{"formula": "RuNi3Nb8", "sg": "C2/m", "xc": "r²SCAN", "E_form [eV per atom]": -0.1}